First-principles data

| Crystal | Symmetry | System | Functional | Remark | Result |
|---|---|---|---|---|---|
| La8AgCu2 | C2/m | (110) surface, 14.9 Å film | DFT-r2SCAN | - | density of states within about 0.2 eV of the Fermi energy 1.105 states/eV per atom |
| Ti2NbIn | Fm-3m | - | DFT-PBEsol | - | elastic modulus C44 65.55 GPa; Poisson's ratio νH in the Hill approximation 0.333; aggregate compressional wave velocity VP 5.320 km s⁻¹; transverse sound velocity vt of the polycrystalline aggregate 2.664 km s⁻¹; Debye temperature from elastic constants 343.2 K |
| tetragonal zircon BiVO4 | - | Br_O defect, 1 in 24 | DFT-PBEsol | - | substitution energy 3.57 eV |
| low-temperature orthorhombic NaCN | Pmmn | (001) face, 4.9 Å film | DFT (LDA) | doubtful: it includes the strain energy of another functional's geometry | surface formation energy 0.56 J/m^2 |
| Mg3Cd3S2Se4 | P3m1 | neutral Se-on-S antisite (next to 4 Mg), 36-atom cell, from the pure elements | DFT-r2SCAN | - | formation energy 0.31 eV |
| Ti3Cu4In | P4/mmm | Zn_In defect, 1 in 4 | PBEsol+DMFT | - | maximum long-time d-shell magnetic moment in the paramagnetic phase 0.710 Bohr magnetons; highest instantaneous on-site magnetic moment of the d electrons 1.752 Bohr magnetons |
| YZnRhGe2 | I-4m2 | - | DFT-r2SCAN | - | mean atomic volume 17.5 Å^3/atom |
| BiAlO3 | - | (100)-oriented film, about 8 Å thick (on the ordered crystal's own axes), with Sc for the outermost Bi | DFT-PBEsol | - | electron affinity (EA) 3.29 eV |
| TiPd2 | I4/mmm | (001) face, 8.6 Å film | DFT-HSE06 | - | density of states within about 0.2 eV of the Fermi energy 0.638 states/eV per atom |
| IrPTe | Pca21 | - | DFT-PBEsol | - | bulk modulus K 172 GPa |
| Ti3Ni2Si4 | C2/m | (001) face, 13.6 Å film | DFT-r2SCAN | - | density of states within about 0.2 eV of the Fermi energy 0.559 states/eV per atom |
| Ti5Co6Ni | C2/m | - | DFT-r2SCAN | - | lattice parameter a 7.393 Å; unit-cell edge length b 11.88 Å; unit cell dimension c 3.987 Å |
| TaNiSi | F-43m | - | PBEsol+DMFT | - | maximum long-time d-shell magnetic moment in the paramagnetic phase 0.037 Bohr magnetons; highest instantaneous on-site magnetic moment of the d electrons 1.033 Bohr magnetons; quasiparticle mass renormalization 1.055 |
| YPtZnAl2 | I4mm | (100) face, 6.1 Å film | DFT-r2SCAN | doubtful | density of states within about 0.2 eV of the Fermi energy 0.660 states/eV per atom |
| Hf2Zr2CN | Cmmm | - | r²SCAN+D3(BJ) | - | density of states within about 0.4 eV of the Fermi energy 0.481 states/eV per atom |
| VTaO4 | C2/m | F_i^0 defect, 36-atom cell | r²SCAN+D3(BJ)-ATM | - | calculated widest gap in the density of states around EF 0.477 eV; calculated E_LUMO − E_HOMO 0.477 eV |
| ordered AlAs0.5Sb0.5 | Pmc21 | (010) face, 14.4 Å film | DFT-PBEsol | - | surface formation energy 0.59 J/m^2 |
| clinopyroxene MgGeO3 | - | Mo_Mg defect (site 2 of 2), 12.5% Mo | DFT-PBEsol | doubtful: the moment doesn't fit the electron count, so bands are partly filled on this k-mesh | total spin magnetic moment of the cell 2.963 Bohr magnetons; largest local spin magnetic moment μ_spin 1.824 Bohr magnetons |
| CrGeO4 | I41md | (110) face, 8.8 Å film | r²SCAN+rVV10 | - | total magnetic moment per atom 0.33 μ_B/atom |
| ordered PbSe0.75Te0.25 | P4/mmm | (110) face, 9.3 Å film | DFT-PBEsol | - | valence band maximum below the vacuum level 4.40 eV |
| Sc8Hf2Zr | P-1 | Ti_Sc defect (next to 2 Hf, 9 Sc and 1 Zr), 1 in 24 | MACE-MPA-0 (machine-learned potential) | - | substitution energy 0.25 eV |
| InAl3As3Sb | Cm | - | DFT-PBEsol | - | mean atomic volume 25.5 Å^3/atom |
| LaRu2GeP | I4mm | - | DFT (LDA) | - | density of states within about 0.2 eV of the Fermi energy 0.457 states/eV per atom |
| BaSr2Ga2Si2 | - | (010) film, about 12 Å thick (on the ordered crystal's own axes) | HISS | - | WF 3.39 eV |
| Ca2AgIn | Fm-3m | Pt_Ag defect, 1 in 8 | DFT-PBEsol | - | substitution energy -0.76 eV |
| ZrMoSe3Te | P3m1 | Sb_Se defect (site 2 of 3), 1 in 12 | rVV10 | - | density of states within about 0.4 eV of the Fermi energy 0.614 states/eV per atom |
| YMnCrSi2 | I-4m2 | Cu_Mn defect, 1 in 5 | optB88-vdW | - | density of states within about 0.4 eV of the Fermi energy 0.699 states/eV per atom; spin polarisation near the Fermi level 0.27 %; total spin magnetic moment of the cell 1.749 Bohr magnetons; largest local spin magnetic moment μ_spin 2.614 Bohr magnetons |
| Be3HgTe4 | P-43m | - | DFT-HSE06 | - | Poisson's ratio νH in the Hill approximation 0.265; aggregate compressional wave velocity VP 3.987 km s⁻¹; transverse sound velocity vt of the polycrystalline aggregate 2.255 km s⁻¹; Debye temperature from elastic constants 254.2 K |
| Al6N2P3As | Cm | - | HISS | - | calculated widest gap in the density of states around EF 1.821 eV; calculated E_LUMO − E_HOMO 1.821 eV |
| TaCrAlC | P63mc | (10-10) face, 12.9 Å film | mBEEF | - | total magnetic moment per atom 0.51 μ_B/atom |
| Sc8Ge3BiTe4 | R-3m | - | DFT-r2SCAN | - | density of states within about 0.4 eV of the Fermi energy 0.253 states/eV per atom |
| Ti4AuIn3 | P4/mmm | (110) face, 4.2 Å film | HISS | - | calculated band gap 0.00 eV |